| formula | system | method | remark | vertical ionization energy [eV] | adiabatic ionization energy (the cation is in loosely held pieces) [eV] |
|---|---|---|---|---|---|
| gaseous AlF3(PMe3) | name: trifluoro(trimethylphosphine)aluminium | PBE0-D3(BJ)//ωB97X-D3(BJ) | not checked against measurements | 10.41 | 8.97 |